Calculated properties

crystal  system  functional  remark  shortest Cl-Ta distance from the solute [Å]  Bader charge of the Cl solute [e]  Voronoi volume of the Cl solute [Å³]
interfacial Cl in the Ir(111)/bcc-Ta(110) coincidence-lattice supercell  most stable site, one solute atom per 0.77 nm², matched at 6:5 surface cells, rotated by 19.5°, Ta strained by 0.8% and -1.3%  r²SCAN  an idealized interface, with no sites tried inside the Ta  2.34  -1.14  14.2